HSE06 on r2SCAN geometries run on amorphous In-Zn-O with In:Zn = 1:3, O atom (bonded to 3 In and 1 Zn; 3.25 Å from the defect) at an O vacancy (charge 0; the missing O was bonded to 2 In and 2 Zn; nearest metals In at 1.7 Å, Zn at 2.3 Å, In at 2.5 Å, Zn at 2.6 Å and Zn at 3.1 Å) (remark: such values missed their lab check; a learned potential made the glass; it may ionize in a larger cell; includes a lasting rearrangement of the glass; the sign means little, as η is near 1) finished: quadrupole coupling C_Q of ¹⁷O = -3.56 MHz
r2SCAN with semicore states run on amorphous InGaZnO4 of low density (4.75 g/cm³), O atom (bonded to 3 In at 2.05 to 2.15 Å), defect-free, quenched sample 6 (remark: such values missed their lab check; a learned potential made the glass) finished: quadrupole coupling C_Q of ¹⁷O = 5.31 MHz
r2SCAN run on amorphous In-Ga-Zn oxide (In:Ga:Zn = 2:1:1), O atom (bonded to 1 In, 1 Ga and 2 Zn at 1.83 to 2.56 Å), defect-free, quenched sample 4 (remark: such values missed their lab check; a learned potential made the glass; the sign means little, as η is near 1) finished: quadrupole coupling C_Q of ¹⁷O = -3.04 MHz, field-gradient asymmetry η = 0.95
HSE06 on r2SCAN geometries run on amorphous In-Zn oxide (In:Zn = 1:2), O atom (bonded to 1 In and 3 Zn; 3.41 Å from the defect) at interstitial H (charge -1; as a hydroxyl; nearest metals Zn at 2.5 Å, Zn at 2.5 Å, Zn at 2.7 Å, In at 2.9 Å and Zn at 3.1 Å) (remark: such values missed their lab check; a learned potential made the glass; it may ionize in a larger cell; metals trap two of the electrons, and in HSE06 such forms are almost never as stable as charge +1; includes a lasting rearrangement of the glass) finished: quadrupole coupling C_Q of ¹⁷O = 1.95 MHz
LAK on r2SCAN geometries run on amorphous In-Ga-Zn-O (In:Ga:Zn = 2:2:1), O atom (bonded to 3 In and 1 Ga at 2.02 to 2.20 Å), undefected host, quenched structure no. 5 (remark: such values missed their lab check; a learned potential made the glass) finished: quadrupole coupling C_Q of ¹⁷O = -2.30 MHz
LAK on r2SCAN geometries run on amorphous Ga-Zn oxide (Ga:Zn = 5:1), O atom (bonded to 2 Ga and 2 Zn; 3.64 Å from the defect) at an O vacancy (charge +2; the missing O was bonded to 2 Ga and 2 Zn; nearest metals Ga at 2.2 Å, Ga at 2.4 Å, Zn at 2.5 Å, Zn at 2.7 Å and Ga at 3.0 Å) (remark: such values missed their lab check; a learned potential made the glass; includes a lasting rearrangement of the glass) finished: quadrupole coupling C_Q of ¹⁷O = 3.46 MHz
HSE06 on r2SCAN geometries run on amorphous Ga-Zn oxide (Ga:Zn = 1:1), O atom (bonded to 2 Ga and 2 Zn; 2.66 Å from the defect) at an O vacancy holding one H (charge -1; as H on metal; the missing O was bonded to 2 Ga and 2 Zn; nearest metals Ga at 1.3 Å, Zn at 1.8 Å, Zn at 2.1 Å, Zn at 3.2 Å and Zn at 3.4 Å) (remark: such values missed their lab check; a learned potential made the glass; metals trap two of the electrons, and in HSE06 such forms are almost never as stable as charge +1) finished: quadrupole coupling C_Q of ¹⁷O = 2.80 MHz
LAK on r2SCAN geometries run on amorphous In-Zn-O with In:Zn = 1:1, O atom (bonded to 1 In and 3 Zn at 1.94 to 2.28 Å), undefected host, quenched structure no. 4 (remark: such values missed their lab check; a learned potential made the glass) finished: quadrupole coupling C_Q of ¹⁷O = -1.51 MHz